Computed values

PBE0 run on Rb₂SiS₃ (C2/m, No. 12) finished: computed largest eigenvalue gap in the neighborhood of the Fermi level = 4.688 eV, computed HOMO-LUMO gap = 4.688 eV
HSE06 hybrid DFT run on MgLa₂HfO₆, film with its surfaces parallel to the (11-20) planes, ≈11 Å thick, O → Se substitution at the outermost O sites finished: computed smallest direct gap = 3.762 eV
r2SCAN meta-GGA run on Ta₃W₄Mo (P4/mmm, No. 123), Nb_Ta (site 2 of 2), 1/12 substitution finished: density of states N(E) averaged over approximately EF ± 0.4 eV = 0.530 states/eV per atom
r²SCAN+SOC run on ordered Ti₂Ga₀.₅Al₀.₅N (P-6m2, No. 187), neutral Vac_Ti (site 2 of 2), relative to the pure elements, supercell of 32 atoms finished: energy of formation = 3.37 eV
DFT (PBEsol) run on Pd₄MgAl₃ (Im-3m, No. 229) finished: bulk modulus B = 154 GPa
HSE06 hybrid DFT run on (1 0 0)-oriented Pd₅Se surface (C2/m, No. 12), film 7.7 angstroms in thickness finished: work function Φ = 5.01 eV
DSH run on In4HfSn2O12 (P1) finished: median of the optical transition energies = 11.17 eV
HSEsol run on Ge₁₀Si₅C (P1, No. 1), neutral Vac_Ge (site 5 of 10), 32 atoms per supercell finished: density of states N(E) averaged over approximately EF ± 0.4 eV = 0.121 states/eV per atom
OFR2 run on ordered Zr₁.₅Ti₁.₅V₂Si₃ (Amm2, No. 38), neutral interstitial vanadium, 32 atoms per supercell finished: density of states N(E) averaged over approximately EF ± 0.4 eV = 0.612 states/eV per atom
HSE06 hybrid DFT run on (1 0 0)-oriented FeCoGa surface (I4mm, No. 107), film 7.1 angstroms in thickness finished: net magnetic moment μ = 1.62 μB per atom
r2SCAN meta-GGA run on NiTeO (P4/nmm), Pd substituting for Ni, 1 in 8 finished: density of states N(E) averaged over approximately EF ± 0.4 eV = 0.674 states/eV per atom
HSE06 hybrid DFT run on LuAlO₃ (Imma, No. 74), In_Al, 1/8 substitution (remark: doubtful: it includes the strain energy of another functional's geometry) finished: ΔE_sub = 5.55 eV
MVS run on CoCr₂Te₄, film with its surfaces parallel to the (001) planes, ≈12-Å-thick layer with the outermost Te substituted by Se, indices in the ordered crystal's lattice basis finished: net magnetic moment μ = 1.02 μB per atom
WC run on Fe₂CoNi₃ (Cmmm, No. 65) finished: net magnetic moment μ = 1.52 μB per atom
r2SCAN meta-GGA run on CsAg3Br6 (P1), neutral Ag interstitial, 30-atom cell finished: maximum atomic displacement in the host lattice = 0.242 Å
r²SCAN+D3(BJ) run on HgSe (Pnma, No. 62), atomically thin sheet, layer count 2 finished: E_vac − E_VBM = 5.27 eV; vs lab value: HgSe (F-43m): ionisation energy 5.8 eV (photoelectric threshold)